First-principles data

## Ti3VO6 (space group R3)
OFR2 results
D(E) averaged from about 0.4 eV below to about 0.4 eV above EF: 0.432 states/eV per atom
spin polarisation in the vicinity of the Fermi level: -38.16 %
maximum atom-resolved spin moment: 1.969 Bohr magnetons

## SrMgIrGe2 (space group I-4m2), Pb substituting for Ge, 1 in 10
PBEsol results
D(E) averaged from about 0.4 eV below to about 0.4 eV above EF: 0.564 states/eV per atom

## Mo5Ta3 (space group R3m, no. 160), neutral antisite Ta on the Mo sublattice (site 1 of 5), cell size N_atoms = 32
r2SCAN results
D(E) averaged from about 0.4 eV below to about 0.4 eV above EF: 0.584 states/eV per atom

## CrNi7 (space group Fm-3m, no. 225)
PBEsol results
D(E) averaged from about 0.4 eV below to about 0.4 eV above EF: 1.562 states/eV per atom
spin polarisation in the vicinity of the Fermi level: -7.24 %
maximum atom-resolved spin moment: 1.886 Bohr magnetons